Simulation summary

* trigonal Al1 As1 In2 N2 in P3m1: PBEsol (remark: without LO-TO splitting) highest optical phonon frequency at Γ 593 1/cm
* tetragonal Ge3 Hf1 O9 Sn2 in P4mm: LDA (remark: doubtful: it includes the strain energy of another functional's geometry) ΔHf -1.89 eV/atom